DFT results

Al3 As2 N1 (space group P3m1) was studied in r2SCAN meta-GGA, where its lowest optical phonon at the zone centre (negative if imaginary) equals 49.44 cm⁻¹.
Al3 B1 N2 P2 (space group P4̄m2) was studied in DFT-LDA (remark: doubtful: it includes the strain energy of another functional's geometry), where its energy of formation equals -0.88 eV per atom.
strontium aluminum niobate (Sr₂AlNbO₆) (space group I4/m) was studied in DFT (PBEsol), where its shear modulus (Hill average) equals 91.20 GPa, its Young's modulus (Hill average) equals 233.8 GPa, its elastic constant C11 equals 322.3 GPa, its elastic constant C12 equals 83.48 GPa and its elastic constant C13 equals 121.2 GPa.
Within r2SCAN meta-GGA, Co8 Pd1 (space group I4/mmm) (biaxial ε∥ = +1%, (001) plane) is found to have a lattice constant a of 7.663 Å, a lattice constant c of 3.503 Å, a density of 9.330 g/cm³, a mean distance to the nearest neighbour of 2.463 Å, a shortest distance from Pd to its first shell of neighbours of 2.565 Å and a longest distance from Pd to its first shell of neighbours of 2.590 Å.
Within PET-OMat-S (machine-learned potential), MgCd2HgTe4 (space group Pm) (at 6 GPa) (remark: without LO-TO splitting) is found to have a top optical phonon of 293 cm⁻¹.
Al1 O1 V2 (space group P6₃/mmc) was studied in SCAN, where its density of states within about 0.2 eV of the Fermi level equals 0.705 states/eV per atom.
Within DFT-LDA, Br4 Ga1 In2 Na1 (space group P2/m) is found to have a mean electron mass of 0.22 electron masses.
Ge1 Ni2 Ti1 (space group P6₃/mmc) (lattice fixed to that of ZrNi₂Ge) was studied in GAM, where its density of states within about 0.2 eV of the Fermi level equals 0.797 states/eV per atom.
Within MACE-MPA-0+D3(BJ) (machine-learned potential), Au1 K5 O2 Se1 (space group P4/mmm) is found to have a lowest optical phonon at the zone centre (negative if imaginary) of 64.01 cm⁻¹.
Within PET-MAD-S 1.6 (machine-learned potential), B2 Lu1 Rh3 (space group P6/mmm) (remark: without LO-TO splitting) is found to have a top optical phonon of 611 cm⁻¹.
N4 Nb2 Ti1 Zr1 (space group Pmmm) was studied in optB88-vdW, where its density of states within about 0.2 eV of the Fermi level equals 0.476 states/eV per atom.
S1 Se1 W1 (space group P3̄m1) (biaxial ε∥ = -2.4%, (0001) plane) was studied in PBEsol on HSE06 bands + SOC, where its electron mobility at 300 K (mean over directions) equals 287.1 cm²/(V s), its electron mobility at 300 K (in the strained plane, on average) equals 281.0 cm²/(V s), its electron mobility at 300 K (normal to the strained plane) equals 299.3 cm²/(V s), its hole mobility at 300 K (mean over directions) equals 191.1 cm²/(V s), its hole mobility at 300 K (in the strained plane, on average) equals 217.6 cm²/(V s) and its hole mobility at 300 K (normal to the strained plane) equals 138.3 cm²/(V s).